According to r2SCAN, neutral H in an interstitial position in Ba₂YAg₃Bi₄ in P4̄m2 (30-atom supercell) has a mean density of states in a window of roughly ±0.4 eV centred on EF of 0.303 states/eV per atom. At the r2SCAN level, a substitutional Si impurity at the Ge site (9-fold site) in ScNi₆Ge₄ in P6̄m2 (1 out of 12) shows a mean density of states in a window of roughly ±0.4 eV centred on EF of 0.487 states/eV per atom. According to HSE03, a neutral Ni monovacancy in CaPdNiAl₅ in Imm2 (32-atom supercell) has a mean density of states in a window of roughly ±0.4 eV centred on EF of 0.305 states/eV per atom. According to HSE06, a neutral Ta monovacancy in TaWSi₄ in C2/m (36-atom supercell) has a mean density of states in a window of roughly ±0.4 eV centred on EF of 0.233 states/eV per atom. According to r2SCAN, Mg₄In₃Ga₂ in C2/m has a mean density of states in a window of roughly ±0.4 eV centred on EF of 0.354 states/eV per atom. At the HSE06 level, a neutral La monovacancy in La₂NbIr₄Ge₃ in P4̄m2 (30-atom supercell) shows a mean density of states in a window of roughly ±0.4 eV centred on EF of 0.467 states/eV per atom. According to r2SCAN, a substitutional W impurity at the Ti site (site 2 of 3) in Ti₁₀Ga₆N in P3̄1m (1 out of 20) has a mean density of states in a window of roughly ±0.4 eV centred on EF of 0.812 states/eV per atom. At the r2SCAN level, a substitutional As impurity at the Ge site (site 3 of 3) in Rh₄Ge₃Si in Pm (1 out of 12) shows a mean density of states in a window of roughly ±0.4 eV centred on EF of 0.409 states/eV per atom. At the vdW-DF2 level, a substitutional Hf impurity at the Ti site (site 1 of 2) in TiAl₃ in I4/mmm (x_Hf = 25%) shows a mean density of states in a window of roughly ±0.4 eV centred on EF of 0.392 states/eV per atom. According to r2SCAN, a substitutional Pb impurity at the In site (site 3 of 3) in Ba₂Ag₃In₄Ga in C222 (1 out of 12) has a mean density of states in a window of roughly ±0.4 eV centred on EF of 0.508 states/eV per atom. At the r2SCAN level, a substitutional Nb impurity at the Sc site in L12 ScIr₃ (1 out of 8) shows a mean density of states in a window of roughly ±0.4 eV centred on EF of 0.851 states/eV per atom. At the HSE06 level, a substitutional Cl impurity at the S site in a sheet of Cu₂VS₄ (1 out of 16) shows a mean density of states in a window of roughly ±0.4 eV centred on EF of 0.216 states/eV per atom, a spin polarisation near the Fermi level of -70.09 %, a net spin magnetization integrated over the cell of 3 μ_B and a highest spin moment of any atom of 0.251 μ_B. At the HSE06 level, SrLa₅Ag₆ in Cmmm shows a mean density of states in a window of roughly ±0.4 eV centred on EF of 0.719 states/eV per atom. According to PBEsol+D3(BJ), AuCu₃ in P6₃/mmc has a mean density of states in a window of roughly ±0.4 eV centred on EF of 0.327 states/eV per atom. According to LDA, Hf₁₀Zn₄AlGa in Cmmm has a mean density of states in a window of roughly ±0.4 eV centred on EF of 0.811 states/eV per atom. According to r2SCAN+rVV10, PtPd₃In₄ in R3 has a mean density of states in a window of roughly ±0.4 eV centred on EF of 0.283 states/eV per atom. According to MS0, a neutral Sb vacancy in YCu2Sb2S2O4 in I4/mmm (44-atom cell) has a mean density of states in a window of roughly ±0.4 eV centred on EF of 0.356 states/eV per atom. According to r2SCAN, a substitutional Zn impurity at the Pd site (site 2 of 2) in Ca₂Pd in P31m (1 out of 9) has a mean density of states in a window of roughly ±0.4 eV centred on EF of 0.505 states/eV per atom. According to r2SCAN+rVV10, a neutral In-on-Mn antisite in V6MnIn in Pm-3 (32-atom cell) has a mean density of states in a window of roughly ±0.4 eV centred on EF of 0.976 states/eV per atom. At the r2SCAN level, a neutral Mn monovacancy in MgMnHfSe₄ in Imma (28-atom supercell) (remark: doubtful: the average over energy may be far from the value at the Fermi level itself, and can even change the other way) shows a mean density of states in a window of roughly ±0.4 eV centred on EF of 0.141 states/eV per atom. According to PBEsol, a neutral Si antisite on the Sc site in Sc₃Si₅ in P31m (24-atom supercell) (remark: doubtful: the average over energy may be far from the value at the Fermi level itself, and can even change the other way) has a mean density of states in a window of roughly ±0.4 eV centred on EF of 0.358 states/eV per atom. According to r2SCAN, a neutral Al monovacancy in Hf₂Zr₂Al₃ in Cmmm (28-atom supercell) has a mean density of states in a window of roughly ±0.4 eV centred on EF of 0.590 states/eV per atom. At the HSE06 level, a substitutional Te impurity at the Se site in Sc₄As₃Se in Cmmm (1 out of 4) shows a mean density of states in a window of roughly ±0.4 eV centred on EF of 0.216 states/eV per atom. According to r2SCAN+rVV10, a neutral Se monovacancy (site 4 of 7) in NbW₃Se₇Te in P3m1 (48-atom supercell) has a mean density of states in a window of roughly ±0.4 eV centred on EF of 0.152 states/eV per atom.